First-principles data

Calculations on Ca1 N1 Sr1 (space group No. 164) with r²SCAN yield a theoretical density of 2.93 g/cm^3, an energy above the convex hull of competing phases of 22 meV/atom, an energy of cohesion of 3.66 eV per atom and a D(E_F) of 0.26 per eV per atom. With r²SCAN+U, we obtain for lithium molybdate(IV) (space group No. 12) a theoretical density of 4.67 g/cm^3 and an energy above the convex hull of competing phases of 4 meV/atom. As measured, Li2MoO3 (α, cubic, Fm-3m) has a density of 4.89 g/cm³ (X-ray density, X-ray diffraction). With r²SCAN, we obtain for Hf1 Sn1 Ti1 (space group No. 194) a theoretical density of 9.74 g/cm^3, an energy above the convex hull of competing phases of 52 meV/atom, an energy of cohesion of 5.15 eV per atom and a D(E_F) of 0.24 per eV per atom. Calculations on cubic double perovskite strontium aluminum tantalate with r²SCAN yield a theoretical density of 6.74 g/cm^3, an energy above the convex hull of competing phases of -55 meV/atom and an energy of cohesion of 6.59 eV per atom. Calculations on Na1 P1 Sn1 (space group No. 160) with r²SCAN+rVV10 yield a theoretical density of 3.73 g/cm^3 and an energy of cohesion of 3.08 eV per atom. With r²SCAN+U, we obtain for Na2LiCoF6 (space group C2/m) a theoretical density of 3.38 g/cm^3. With PBEsol, we obtain for Ho2MgTiO6 (space group P21/c) a theoretical density of 7.49 g/cm^3. Calculations on CaAuH (space group P4/nmm) with r²SCAN yield a theoretical density of 7.62 g/cm^3, an energy above the convex hull of competing phases of 44 meV/atom and an energy of cohesion of 3.29 eV per atom. Calculations on SrRuPH (space group P4/nmm) with r²SCAN+rVV10 yield a theoretical density of 5.39 g/cm^3, an energy above the convex hull of competing phases of 4 meV/atom, an energy of cohesion of 4.57 eV per atom and a D(E_F) of 0.22 per eV per atom. With r²SCAN+rVV10, we obtain for Li2SnGeS4 (space group I-42m) a theoretical density of 3.45 g/cm^3, an energy above the convex hull of competing phases of 30 meV/atom and an energy of cohesion of 3.76 eV per atom. Calculations on H6 Na1 Re1 Zr1 (space group No. 186) with r²SCAN yield a theoretical density of 6.58 g/cm^3, an energy above the convex hull of competing phases of 54 meV/atom and an energy of cohesion of 3.47 eV per atom. Calculations on Rb2ScInO4 (space group Pmma) with r²SCAN yield a theoretical density of 5.43 g/cm^3, an energy above the convex hull of competing phases of 20 meV/atom and an energy of cohesion of 4.73 eV per atom. Calculations on Bi1 C1 I3 O2 (space group No. 99) with r²SCAN+D4 yield a theoretical density of 4.32 g/cm^3 and an energy above the convex hull of competing phases of 118 meV/atom. With r²SCAN, we obtain for O6 Rb2 Sb1 Ta1 (space group No. 225) a theoretical density of 7.27 g/cm^3, an energy above the convex hull of competing phases of 58 meV/atom and an energy of cohesion of 5.14 eV per atom. Calculations on tetragonal Zr₂Cu with r²SCAN+rVV10 yield a theoretical density of 7.12 g/cm^3, an energy above the convex hull of competing phases of -22 meV/atom, an energy of cohesion of 5.49 eV per atom and a D(E_F) of 0.52 per eV per atom. Calculations on Cu2 Mn1 Si1 (space group No. 139) with r²SCAN yield a theoretical density of 7.14 g/cm^3, an energy above the convex hull of competing phases of 111 meV/atom, an energy of cohesion of 4.00 eV per atom and a D(E_F) of 0.33 per eV per atom. Calculations on Ga1 Na1 O4 Zn2 (space group No. 121) with r²SCAN yield a theoretical density of 4.88 g/cm^3, an energy above the convex hull of competing phases of 34 meV/atom and an energy of cohesion of 4.09 eV per atom. Calculations on Ba2 Cs2 Se1 Sn1 (space group No. 166) with r²SCAN yield a theoretical density of 4.16 g/cm^3, an energy above the convex hull of competing phases of 102 meV/atom and an energy of cohesion of 2.85 eV per atom. With PBEsol, we obtain for CuSb2 (space group Pa-3) a theoretical density of 7.88 g/cm^3 and a D(E_F) of 0.44 per eV per atom. With r²SCAN+rVV10, we obtain for B1 Be1 Ir1 (space group No. 129) a theoretical density of 12.30 g/cm^3, an energy of cohesion of 6.35 eV per atom and a D(E_F) of 0.019 per eV per atom. Calculations on Li4FeO5 (space group I4/m) with r²SCAN yield a theoretical density of 3.32 g/cm^3, an energy above the convex hull of competing phases of 122 meV/atom, an energy of cohesion of 4.21 eV per atom and a D(E_F) of 0.23 per eV per atom. Calculations on Y2CdH2 (space group I4/mmm) with PBEsol yield a theoretical density of 5.80 g/cm^3 and a D(E_F) of 0.36 per eV per atom. Calculations on Hf1 O6 Sr2 Zr1 (space group No. 87) with r²SCAN yield a theoretical density of 6.51 g/cm^3, an energy above the convex hull of competing phases of 8 meV/atom and an energy of cohesion of 6.88 eV per atom. Calculations on Al5 Ca2 Cu12 (space group No. 166) with r²SCAN yield a theoretical density of 5.90 g/cm^3, an energy above the convex hull of competing phases of 52 meV/atom, an energy of cohesion of 3.83 eV per atom and a D(E_F) of 0.26 per eV per atom. With r²SCAN+rVV10, we obtain for copper aluminum disulfide (space group No. 164) a theoretical density of 3.42 g/cm^3, an energy above the convex hull of competing phases of 154 meV/atom and an energy of cohesion of 4.32 eV per atom. In the lab, CuAlS2 (chalcopyrite, I-42d) shows a density of 3.47 g/cm³. With r²SCAN, we obtain for HP-LaPdSn a theoretical density of 8.38 g/cm^3, an energy of cohesion of 4.75 eV per atom and a D(E_F) of 0.244 per eV per atom. With optB86b-vdW, we obtain for nitryl chloride (space group No. 63) a theoretical density of 1.66 g/cm^3. With r²SCAN+rVV10, we obtain for KNa2Li2Bi4 (space group I4mm) a theoretical density of 6.49 g/cm^3, an energy above the convex hull of competing phases of 33 meV/atom, an energy of cohesion of 2.29 eV per atom and a D(E_F) of 0.26 per eV per atom. Calculations on C4 Ga1 Li1 N4 (space group No. 215) with r²SCAN+D4 yield a theoretical density of 1.47 g/cm^3 and an energy above the convex hull of competing phases of 431 meV/atom. Calculations on Cl2 Cs1 I1 Sn1 (space group No. 26) with r²SCAN+rVV10 yield a theoretical density of 3.91 g/cm^3 and an energy of cohesion of 3.14 eV per atom. With r²SCAN+rVV10, we obtain for Ag1 Na2 Se4 V1 (space group No. 121) (ISPIN = 1) a theoretical density of 4.76 g/cm^3 and an energy of cohesion of 3.47 eV per atom. Calculations on Ca6 O8 Zr1 (space group No. 225) with r²SCAN yield a theoretical density of 3.51 g/cm^3, an energy above the convex hull of competing phases of 16 meV/atom and an energy of cohesion of 6.06 eV per atom.